First-principles data

1. gaseous WOI3: PBE0-D3(BJ) dipole moment (magnitude) 1.51 D, E_HOMO -6.23 eV, calculated HOMO–LUMO separation 2.39 eV, zero-point vibrational energy (ZPVE) 13.0 kJ mol⁻¹, S° at 298 K 431 J/(mol K)
2. gaseous Hf(C5H4Me)2Cl2, from the crystal with space group Pnma, 4 formula units per primitive cell: rev-vdW-DF2 dipole moment magnitude 3.68 D, mean distance between bonded hafnium and chlorine atoms 2.406 angstrom, mean distance between bonded hafnium and carbon atoms 2.506 angstrom
3. gaseous AlH2(CH2CHCH2): ωB97X-D3(BJ) magnitude of the dipole moment 1.61 D
4. gaseous Hf(SiMe3)(OMe)3, name: trimethoxo(trimethylsilyl)hafnium: ωB97M-V without VV10//ωB97X-D3(BJ) permanent electric dipole moment 2.71 D
5. isolated neutral Al–Si diatomic system, μ < 0 if Si is δ−, lowest-energy electronic solution found: scalar-relativistic r2SCAN electric dipole moment μ(r = 0.9 Å) -0.79 D, electric dipole moment μ(r = 1 Å) -0.85 D, electric dipole moment μ(r = 1.1 Å) -0.92 D, electric dipole moment μ(r = 1.2 Å) -1.02 D, electric dipole moment μ(r = 1.3 Å) -0.67 D, electric dipole moment μ(r = 1.4 Å) -0.90 D
6. gaseous Ti(NMe2)4(NH3): PBE0-D3(BJ) total dipole moment 0.87 D, E_HOMO -5.74 eV, calculated ε_LUMO − ε_HOMO 5.34 eV, zero-point vibrational energy (ZPVE) 952.1 kJ mol⁻¹, standard molar entropy S°_m(298 K) 683 J/(mol K), ω of the strongest IR band (harmonic) 2963 cm⁻¹
7. gaseous WH(SiH3O)Cl4: ωB97X-D3(BJ) magnitude of the dipole moment 1.59 D
8. gaseous WCl2: PBE0-D3(BJ) (remark: a ground state's spin is unsure) total dipole moment 1.43 D, E_HOMO -6.08 eV, calculated ε_LUMO − ε_HOMO 2.79 eV, zero-point vibrational energy (ZPVE) 5.1 kJ mol⁻¹, standard molar entropy S°_m(298 K) 319 J/(mol K), ω of the strongest IR band (harmonic) 397 cm⁻¹
9. gaseous RuOBr, name: bromooxoruthenium: ωB97M-V without VV10//ωB97X-D3(BJ) (remark: a ground state's spin is unsure) permanent electric dipole moment 2.82 D
10. gaseous RhH(C2H4)(CH3)Cp: ωB97X-D3(BJ) magnitude of the dipole moment 1.44 D
11. isolated neutral Cu–Sn diatomic system, μ < 0 if Sn is δ−, lowest-energy electronic solution found: scalar-relativistic r2SCAN electric dipole moment μ(r = 2.2 Å) -0.72 D
12. an isolated pair of neutral Rb and Lu atoms, lowest electronic state found, positive if the Lu end is positive: scalar-relativistic r2SCAN electric dipole moment μ(r = 0.35 Å) -1.47 D, electric dipole moment μ(r = 0.4 Å) 1.04 D, electric dipole moment μ(r = 0.45 Å) 1.67 D, electric dipole moment μ(r = 0.5 Å) 0.20 D, electric dipole moment μ(r = 0.6 Å) -3.69 D, electric dipole moment μ(r = 0.7 Å) -3.96 D